formula & space group & case & functional & result & experiment \\
\hline
L10 PdFe & P4/mmm & - & r2SCAN & mean atomic volume 14 A^3/atom & - \\
monoclinic SnGe$_3$Se$_4$ & Pm & - & rev-vdW-DF2 & formation energy per atom -0.3 eV atom⁻¹ & - \\
tetragonal BaAg$_2$GeS$_4$ & I-42m & +2% biaxial strain in the (001) plane & PBE & theoretical band gap E$_g$ 0.3 eV & unstrained BaAg2GeS4 (tetragonal, I-42m): band gap 2.02 eV \\
cubic SrTiO$_3$ & Pm-3m & - & HSEsol & theoretical band gap E$_g$ 3.2 eV & band gap 3.2 eV (cubic perovskite) \\
tetragonal KCuNbN$_2$ & P-4m2 & +1.6% biaxial strain in the (100) plane, other dimensions held & PBE & density of electronic states g(E) within roughly 0.2 eV on either side of the Fermi level 0.592 states/eV per atom; elastic strain energy 3.733 meV/atom; mean in-plane stress σ$_∥$ (positive = tensile) 1.907 GPa & - \\
TiWSi4 & Amm2 & - & PET-OMat-S (machine-learned potential) & formation energy per atom -0.3 eV atom⁻¹ & - \\
tetragonal Al$_2$AsSb & P-4m2 & - & PBEsol & ρ 4.020 g/cm3; mean nearest-neighbour (NN) spacing 2.531 Å; a-axis lattice constant 4.183 Å; unit-cell parameter c 5.917 Å; average of the 4 shortest interatomic distances from the Al site 2.563 Å & - \\
tetragonal RuIn$_3$ & P4$_2$/mnm & +2.4% biaxial strain in the (001) plane & r2SCAN & mean atomic volume 23 A^3/atom & - \\